DFT results

harmonic transition-state theory on rev-vdW-DF2 predicts that the dissociation step *CHCCCHCHC → *CHCHCCCH + *C on the (111) facet of NiSi terminated by both Ni and Si (remark: this method missed its lab check on barriers) has a log₁₀ of the forward rate constant k$_f$ (s⁻¹) at 200 °C of -0.4, a log₁₀ of the forward rate constant k$_f$ (s⁻¹) at 300 °C of 2.0 and a log₁₀ of the forward rate constant k$_f$ (s⁻¹) at 400 °C of 3.7.